1. Hf2Cr3Si in P63/mmc: r2SCAN ΔH_f -0.2 eV per atom